Calculated properties

- TaMoC2 in P4/mmm, No. 123: r²SCAN cell volume per atom 11 Å^3/atom
- K6NiPtH2S4O12Cl4 in Cm, No. 8: r²SCAN ρ 2.88 g/cm³, formation energy with respect to competing phases 98 meV/atom, energy of cohesion 3.95 eV atom⁻¹
- Nb2MoO8 in Cmcm: r2SCAN+rVV10 G-modulus 52 GPa, E-modulus 140 GPa
- Li2HfN2 in P6_3mc, No. 186: r²SCAN ΔH_f -1.3 eV atom⁻¹
- CsKO in P2_13, No. 198: r2SCAN+rVV10 G-modulus 7 GPa, E-modulus 18 GPa
- RbY2AsTe2 in P6_3/mmc, No. 194: r2SCAN+rVV10 G-modulus 28 GPa, E-modulus 68 GPa
- V2W4O17 in P2/m, No. 10: r²SCAN ΔH_f -2.3 eV atom⁻¹
- LaMoB4 in Cmmm, No. 65: r2SCAN+rVV10 G-modulus 163 GPa, E-modulus 383 GPa